Calculated properties

hybrid DFT (HSE06) gives Y on Hf's site in monoclinic HfO2 (space group P21/c) (charge +1, spin 1, about C1 symmetry, nucleus: Hf with 7 O at 2.04 to 2.18 Å, 3.82 Å from the atom with the most spin) (remark: a lower, rearranged state exists; the isotropic part lacks core polarization) a hafnium-177 hyperfine interaction tensor eigenvalue closest to zero of -11.6 MHz, an intermediate-magnitude principal value of the ¹⁷⁷Hf hyperfine tensor of -12.8 MHz and a ¹⁷⁷Hf HFC principal value A_ii (greatest in magnitude) of -12.8 MHz.